formula, case, method, remark, result
amorphous In-Ga-Zn oxide (In:Ga:Zn = 2:1:1), "O atom (of a hydroxyl; neighbours Ga at 1.94 Å (which has 5 O), In at 2.20 Å (6 O); H at 0.985 Å; 0.99 Å from the defect) at interstitial H (charge -1; as a hydroxyl; nearest metals Ga at 2.5 Å, Ga at 2.6 Å, In at 2.7 Å, In at 2.7 Å and In at 2.8 Å)", HSE06 ΔSCF on r2SCAN geometries, "a learned potential made the glass; metals trap two of the electrons, and in HSE06 such forms are almost never as stable as charge +1; includes a lasting rearrangement of the glass; without the cell's charged background, about 0.2 eV higher per unit of positive charge", O 1s XPS binding energy shift vs. the mean over O atoms in the defect-free film 0.61 eV
Cu(111) (clean surface), "reaction [C5H4N]* + HfI4 → I* + [C5H4N]HfI3* at a full inhibitor layer of pyridine (bound by pyridine → C5H4N* + ½ H2; 4.7 per nm²), 1.48 nm² slab cell, gas phase at 10 Pa", transition-state theory on optB88-vdW//r2SCAN+rVV10, "not checked against measurements; a higher saddle may lie on the way; a surface atom is drawn up, over an unknown barrier; from a constrained structure, not a true saddle; the product can fall back, so it assumes a further step that takes 1 s; with estimated vibrations", "log10(r_net / s⁻¹) per site at 150 °C, competing reactions neglected -27.2; log10(r_net / s⁻¹) per site at 250 °C, competing reactions neglected -22.3; log10(r_net / s⁻¹) per site at 350 °C, competing reactions neglected -19.8"
hexagonal cadmium(II) sulfide, Ge replacing S (GeS), r2SCAN+rVV10 with HSE06 band edges, a further charge may be stable, maximum stable charge state 4 e; lowest stable defect charge state -1 e
"amorphous mixed oxide of indium, gallium and zinc in the atomic proportions 1:2:1", "O atom (bonded to 1 In, 1 Ga and 2 Zn; 2.77 Å from the defect) at interstitial H (charge -1; as H on metal; nearest metals Ga at 1.7 Å, Zn at 1.7 Å, Ga at 2.5 Å, Zn at 2.7 Å and Ga at 3.0 Å)", HSE06 on r2SCAN geometries, such values missed their lab check; a learned potential made the glass; usually not the lowest form at this charge; includes a lasting rearrangement of the glass, ¹⁷O C_Q -2.60 MHz
H interstitial in amorphous In-Ga-Zn-O (In:Ga:Zn = 2:1:3), "sample #2, 162 atoms", r2SCAN + transition-state theory, "a learned potential made the glass; the activation energy is too high, to judge by measurements", "log10(D [cm²/s]) (q = +1, T = 100 °C) -17.2; log10(D [cm²/s]) (q = +1, T = 200 °C) -13.7; log10(D [cm²/s]) (q = +1, T = 300 °C) -11.5; log10(D [cm²/s]) (q = +1, T = 400 °C) -10.0"
"Hf0.5Zr0.5O2 with the monoclinic P21/c structure, Cd acceptors on 3.12% of the cation sublattice, O-site vacancies (1.56%) providing charge compensation", "stress-free, Zr16Hf15CdO63 SQS supercell, one configuration", DFT (r2SCAN), not checked against measurements, relative energy with respect to the ferroelectric Pca2_1 phase -52.7 meV per formula unit
"aqueous SiH(SiH3)2-GeH3 + F⁻ reaction (Si–Ge cleavage, SiGe cluster model)", "extra explicit waters: 3, etchant: 1 M, mechanism: associative", LC-ωPBE-D3(BJ)/SMD//B3LYP-D4, this method missed its lab check; ωB97M-V's barriers for Ge and SiGe are far above those from measured etch rates, Δ‡G at 25 °C (greatest increase from the reactants or any preceding local minimum) 120.8 kJ/mol; log10 of the Eyring rate constant per bond (s⁻¹) at 25 °C and 1 M etchant -8.4
single magnesium solute atom on a substitutional site 4.4 Å below the (110) surface of tungsten, -, rev-vdW-DF2, -, vertical offset of Mg above the highest atoms of the clean substrate -4.43 angstrom; Δr(Mg) relative to the lattice site 0.01 angstrom; minimum Mg–W interatomic distance 2.78 angstrom; Bader charge on Mg 1.49 e; largest host-lattice atomic displacement u_max 0.04 angstrom